Simulation summary

formula	space group	system	functional	remark	result	measured
TiAg5	P4/mmm	-	MACE-MPA-0 (machine-learned potential)	-	shear modulus (VRH average) 25.70 GPa; Young's modulus (Voigt–Reuss–Hill average) 70.15 GPa; elastic stiffness coefficient c11 128.5 GPa; elastic stiffness coefficient c12 49.47 GPa; elastic stiffness coefficient c13 78.49 GPa; elastic stiffness coefficient c33 111.3 GPa	-
wurtsalt ZrZnN2	P3m1	-	PET-MAD-S 1.6 (machine-learned potential)	-	shear modulus (VRH average) 89.98 GPa; Young's modulus (Voigt–Reuss–Hill average) 234.1 GPa; elastic stiffness coefficient c11 371.8 GPa; elastic stiffness coefficient c12 129.0 GPa; elastic stiffness coefficient c13 97.53 GPa; elastic stiffness coefficient c33 372.4 GPa	-
Sn2AuAgCe2	P3m1	-	MACE-MPA-0 (machine-learned potential)	-	shear modulus (VRH average) 38.34 GPa; Young's modulus (Voigt–Reuss–Hill average) 96.33 GPa; elastic stiffness coefficient c11 134.4 GPa; elastic stiffness coefficient c12 58.11 GPa; elastic stiffness coefficient c13 44.64 GPa; elastic stiffness coefficient c33 69.50 GPa	-
PbBeN2	I-42d	-	MACE-MPA-0 (machine-learned potential)	-	shear modulus (VRH average) 70.43 GPa; Young's modulus (Voigt–Reuss–Hill average) 183.7 GPa; elastic stiffness coefficient c11 230.7 GPa; elastic stiffness coefficient c12 127.1 GPa; elastic stiffness coefficient c13 123.2 GPa; elastic stiffness coefficient c33 200.9 GPa	-
NiV2TiSi2	R-3m	-	PET-OMat-S (machine-learned potential)	-	shear modulus (VRH average) 31.26 GPa; Young's modulus (Voigt–Reuss–Hill average) 86.55 GPa; elastic stiffness coefficient c11 131.8 GPa; elastic stiffness coefficient c12 115.5 GPa; elastic stiffness coefficient c13 107.5 GPa; elastic stiffness coefficient c33 226.1 GPa	-
AlIn3O	Pm-3m	-	MACE-MPA-0 (machine-learned potential)	-	shear modulus (VRH average) 5.83 GPa; Young's modulus (Voigt–Reuss–Hill average) 16.49 GPa; elastic stiffness coefficient c11 59.08 GPa; elastic stiffness coefficient c12 18.84 GPa; elastic stiffness coefficient c44 1.66 GPa; VRH Poisson's ratio 0.415	-
In2Mg2O5	P6_3/mmc	-	MACE-MPA-0 (machine-learned potential)	-	shear modulus (VRH average) 41.86 GPa; Young's modulus (Voigt–Reuss–Hill average) 112.7 GPa; elastic stiffness coefficient c11 192.4 GPa; elastic stiffness coefficient c12 134.0 GPa; elastic stiffness coefficient c13 68.55 GPa; elastic stiffness coefficient c33 186.4 GPa	-
V2TiHfSi4	Pmmm	-	MACE-MPA-0 (machine-learned potential)	-	shear modulus (VRH average) 48.54 GPa; Young's modulus (Voigt–Reuss–Hill average) 130.9 GPa; VRH Poisson's ratio 0.349; polycrystalline longitudinal elastic wave velocity v_l 5.722 km s⁻¹; shear sound speed (polycrystalline) 2.758 km s⁻¹; θ_D^el 380.0 K	-
magnesium boron nitride	P4/mmm	-	DFT-PBEsol	-	shear modulus (VRH average) 51.66 GPa; Young's modulus (Voigt–Reuss–Hill average) 135.7 GPa; elastic stiffness coefficient c11 279.0 GPa; elastic stiffness coefficient c12 25.52 GPa; elastic stiffness coefficient c13 52.53 GPa	-
SiO2	P-3m1	-	PET-OMat-S+D3(BJ) (machine-learned potential)	-	shear modulus (VRH average) 64.87 GPa; Young's modulus (Voigt–Reuss–Hill average) 162.9 GPa; elastic stiffness coefficient c11 517.4 GPa; elastic stiffness coefficient c12 119.9 GPa; elastic stiffness coefficient c13 2.79 GPa; elastic stiffness coefficient c33 87.37 GPa	SiO2 (amorphous): shear modulus = 30 GPa (quartz fiber); SiO2 (amorphous, fused quartz): Young's modulus = 73 GPa
CaBa2SeO6	Fm-3m	-	vdW-DF3-opt2	-	shear modulus (VRH average) 74.13 GPa; Young's modulus (Voigt–Reuss–Hill average) 184.2 GPa; elastic stiffness coefficient c11 224.0 GPa; elastic stiffness coefficient c12 66.64 GPa; elastic stiffness coefficient c44 71.25 GPa	-
TaMnNiRh	I-4m2	-	PET-OMat-S (machine-learned potential)	-	shear modulus (VRH average) 72.97 GPa; Young's modulus (Voigt–Reuss–Hill average) 191.5 GPa; ω_max(Γ) of the simulation cell 233.3 cm-1; VRH Poisson's ratio 0.312; polycrystalline longitudinal elastic wave velocity v_l 4.753 km s⁻¹; shear sound speed (polycrystalline) 2.482 km s⁻¹	-
PtCr2B2	Immm	-	MACE-MPA-0 (machine-learned potential)	not the ground state; doubtful: the cell is unstable against strain in DFT	shear modulus (VRH average) 75.08 GPa; Young's modulus (Voigt–Reuss–Hill average) 203.9 GPa; VRH Poisson's ratio 0.358; polycrystalline longitudinal elastic wave velocity v_l 5.706 km s⁻¹; shear sound speed (polycrystalline) 2.685 km s⁻¹; θ_D^el 414.5 K	-
LaCaNaBr6	P3	-	PET-MAD-S 1.6 (machine-learned potential)	-	shear modulus (VRH average) 15.54 GPa; Young's modulus (Voigt–Reuss–Hill average) 40.77 GPa; elastic stiffness coefficient c11 52.02 GPa; elastic stiffness coefficient c12 23.26 GPa; elastic stiffness coefficient c13 30.91 GPa; elastic stiffness coefficient c33 51.22 GPa	-
Pb4SSe2Te	P4/mmm	-	DFT (LDA)	-	shear modulus (VRH average) 30.79 GPa; Young's modulus (Voigt–Reuss–Hill average) 78.57 GPa; elastic stiffness coefficient c11 99.54 GPa; elastic stiffness coefficient c12 66.00 GPa; elastic stiffness coefficient c13 11.52 GPa; elastic stiffness coefficient c33 149.1 GPa	-
SrCu3Ge4O12	Im-3	on the lattice of SrCu3Sn4O12	DFT-r2SCAN	doubtful: two programs disagree under PBEsol	shear modulus (VRH average) 56.23 GPa; Young's modulus (Voigt–Reuss–Hill average) 138.0 GPa; elastic stiffness coefficient c11 189.5 GPa; elastic stiffness coefficient c12 31.80 GPa; elastic stiffness coefficient c44 44.73 GPa; VRH Poisson's ratio 0.227	-
PbPtU	P-62m	-	PET-OMat-S (machine-learned potential)	-	shear modulus (VRH average) 23.29 GPa; Young's modulus (Voigt–Reuss–Hill average) 64.65 GPa; elastic stiffness coefficient c11 128.2 GPa; elastic stiffness coefficient c12 78.66 GPa; elastic stiffness coefficient c13 88.48 GPa; elastic stiffness coefficient c33 103.4 GPa	-
PdNiK4S4	C2/m	-	MACE-MPA-0 (machine-learned potential)	-	shear modulus (VRH average) 17.25 GPa; Young's modulus (Voigt–Reuss–Hill average) 44.24 GPa; VRH Poisson's ratio 0.282; polycrystalline longitudinal elastic wave velocity v_l 4.296 km s⁻¹; shear sound speed (polycrystalline) 2.365 km s⁻¹; θ_D^el 271.2 K	-
GaMn2AgTe4	I-42m	-	MACE-MPA-0 (machine-learned potential)	not the ground state	shear modulus (VRH average) 12.96 GPa; Young's modulus (Voigt–Reuss–Hill average) 34.95 GPa; elastic stiffness coefficient c11 48.93 GPa; elastic stiffness coefficient c12 33.19 GPa; elastic stiffness coefficient c13 33.33 GPa; elastic stiffness coefficient c33 48.26 GPa	-
CrPt6Al	P4/mmm	-	MACE-MPA-0 (machine-learned potential)	-	shear modulus (VRH average) 90.81 GPa; Young's modulus (Voigt–Reuss–Hill average) 241.2 GPa; elastic stiffness coefficient c11 320.5 GPa; elastic stiffness coefficient c12 185.8 GPa; elastic stiffness coefficient c13 191.6 GPa; elastic stiffness coefficient c33 322.4 GPa	-
Li2RuO3	C2/c	C2 order with 56% unlike pairs	MACE-MPA-0 (machine-learned potential)	-	shear modulus (VRH average) 51.14 GPa; Young's modulus (Voigt–Reuss–Hill average) 130.2 GPa; ω_max(Γ) of the simulation cell 498.8 cm-1; configurational energy (Immm ordering taken as zero) 3.048 meV atom⁻¹; VRH Poisson's ratio 0.273; polycrystalline longitudinal elastic wave velocity v_l 5.798 km s⁻¹	-
BiCdBaH	P4/nmm	with the lattice vectors of BaCdBiF	DFT-PBEsol	-	shear modulus (VRH average) 15.16 GPa; Young's modulus (Voigt–Reuss–Hill average) 38.97 GPa; elastic stiffness coefficient c11 79.96 GPa; elastic stiffness coefficient c12 18.68 GPa; elastic stiffness coefficient c13 21.80 GPa; elastic stiffness coefficient c33 26.50 GPa	-
Co4FeMn3	I4/mmm	-	MEAM (force field)	-	shear modulus (VRH average) 61.01 GPa; Young's modulus (Voigt–Reuss–Hill average) 164.9 GPa; ω_max(Γ) of the simulation cell 261.1 cm-1; VRH Poisson's ratio 0.351; polycrystalline longitudinal elastic wave velocity v_l 5.672 km s⁻¹; shear sound speed (polycrystalline) 2.714 km s⁻¹	-
VSi	P2_13	-	PET-OMAD-S (machine-learned potential)	-	shear modulus (VRH average) 66.47 GPa; Young's modulus (Voigt–Reuss–Hill average) 177.3 GPa; elastic stiffness coefficient c11 306.2 GPa; elastic stiffness coefficient c12 113.9 GPa; elastic stiffness coefficient c44 51.70 GPa; VRH Poisson's ratio 0.334	-
CaIn2O4	Fd-3m	-	DFT-PBEsol	-	shear modulus (VRH average) 39.06 GPa; Young's modulus (Voigt–Reuss–Hill average) 106.7 GPa; elastic stiffness coefficient c11 160.9 GPa; elastic stiffness coefficient c12 117.8 GPa; elastic stiffness coefficient c44 58.11 GPa	-
FeSnPb	Ima2	-	PET-OMat-S (machine-learned potential)	-	shear modulus (VRH average) 37.60 GPa; Young's modulus (Voigt–Reuss–Hill average) 92.36 GPa; VRH Poisson's ratio 0.228; polycrystalline longitudinal elastic wave velocity v_l 3.252 km s⁻¹; shear sound speed (polycrystalline) 1.929 km s⁻¹; θ_D^el 230.9 K	-
Al3In3As2Sb4	P3m1	-	PET-OMAD-S (machine-learned potential)	-	shear modulus (VRH average) 24.15 GPa; Young's modulus (Voigt–Reuss–Hill average) 62.29 GPa; elastic stiffness coefficient c11 82.89 GPa; elastic stiffness coefficient c12 36.49 GPa; elastic stiffness coefficient c13 27.06 GPa; elastic stiffness coefficient c33 97.34 GPa	-
Co3Cr	Pmmm	-	MEAM (force field)	-	shear modulus (VRH average) 65.99 GPa; Young's modulus (Voigt–Reuss–Hill average) 178.3 GPa; VRH Poisson's ratio 0.351; polycrystalline longitudinal elastic wave velocity v_l 5.809 km s⁻¹; shear sound speed (polycrystalline) 2.781 km s⁻¹; θ_D^el 417.0 K	-
AlKTe2	P4_2/m	-	SevenNet-l3i5+D3(BJ) (machine-learned potential)	-	shear modulus (VRH average) 3.28 GPa; Young's modulus (Voigt–Reuss–Hill average) 8.54 GPa; energy difference ΔE with respect to the C2/c phase 84.07 meV atom⁻¹; VRH Poisson's ratio 0.302; polycrystalline longitudinal elastic wave velocity v_l 1.988 km s⁻¹; shear sound speed (polycrystalline) 1.058 km s⁻¹	-
α-oxygen (O)	-	input structure in space group C2/m	rVV10	-	shear modulus (VRH average) 1.88 GPa; Young's modulus (Voigt–Reuss–Hill average) 5.04 GPa; maximum local spin moment 0.644 Bohr magnetons; VRH Poisson's ratio 0.343	-
FeCaF5	Immm	-	SevenNet-0 (machine-learned potential)	-	shear modulus (VRH average) 30.45 GPa; Young's modulus (Voigt–Reuss–Hill average) 79.49 GPa; ω_max(Γ) of the simulation cell 586.3 cm-1; VRH Poisson's ratio 0.305; polycrystalline longitudinal elastic wave velocity v_l 6.074 km s⁻¹; shear sound speed (polycrystalline) 3.217 km s⁻¹	-
Cd2ZnC10N4O8H14Cl4	P-1	-	PET-OMat-S (machine-learned potential)	-	shear modulus (VRH average) 9.47 GPa; Young's modulus (Voigt–Reuss–Hill average) 24.30 GPa; VRH Poisson's ratio 0.283; polycrystalline longitudinal elastic wave velocity v_l 3.756 km s⁻¹; shear sound speed (polycrystalline) 2.066 km s⁻¹; θ_D^el 291.1 K	-